{"formula": "AgIn5", "sg": "P4/mmm", "case": "(110) surface, 9.2 Å film", "xc": "LDA", "remark": "doubtful: it includes the strain energy of another functional's geometry", "E_surf [J m⁻²]": 0.64}
{"formula": "Ca2ZrPbO6", "sg": "R3", "xc": "vdW-DF2", "Hill-averaged shear modulus GH [GPa]": 53.44, "polycrystalline Young's modulus (Hill) [GPa]": 138.0, "C11 [GPa]": 204.6, "C12 [GPa]": 92.53, "C13 [GPa]": 67.97, "C33 [GPa]": 146.1}
{"formula": "Co2 Cu4 Ni1 Pt1", "sg": "P3m1, trigonal", "case": "(11-20) face, 6.4 Å film", "xc": "HISS", "DOS within ~0.2 eV of EF [states/eV per atom]": 0.280, "spin polarization near the Fermi level [%]": -7.41, "maximum atom-resolved spin moment [Bohr magnetons]": 2.017}
{"formula": "As1 Ba2", "sg": "I4/mmm, tetragonal", "xc": "PBEsol", "formation energy [eV atom⁻¹]": -0.89}
{"formula": "AgHgSI", "sg": "P212121", "case": "(010) surface, 7.6 Å film", "xc": "r²SCAN", "E_surf [J m⁻²]": 0.13}
{"formula": "Nb4GaGe", "sg": "P4/mcc", "case": "(101) surface, 6.0 Å film", "xc": "HSE06", "remark": "doubtful: it includes the strain energy of another functional's geometry", "E_surf [J m⁻²]": 2.32}
{"formula": "ordered InP0.5As0.5", "sg": "Pca2_1, orthorhombic", "case": "(100) face, 10.9 Å film", "xc": "GAM", "computed Eg [eV]": 0.68}
{"formula": "Fe2Pt2PdNi2", "sg": "C2/m", "xc": "PBEsol+SOC", "net spin moment [μB per atom]": 1.15}
{"formula": "Cl4 Fe1 Li1", "sg": "I-4, tetragonal", "case": "(100) face, 5.6 Å film", "xc": "PBEsol", "E_surf [J m⁻²]": 0.08}
{"formula": "As2 Mg1", "case": "(001) thin film, about 8 Å thick, with Sb for the outermost As", "xc": "LDA", "CBM depth below vacuum [eV]": 3.80}
{"formula": "Hf2ZrCoCu2Al3", "sg": "Amm2", "xc": "r²SCAN", "DOS within ~0.2 eV of EF [states/eV per atom]": 0.648}
{"formula": "Ac1 Ge1 Mo1 O6", "sg": "P312, trigonal", "case": "Ge_{i} (q = 0) defect, 27-atom cell, from the pure elements", "xc": "r²SCAN", "remark": "doubtful: it includes the strain energy of another functional's geometry", "defect formation enthalpy ΔHf [eV]": 2.59}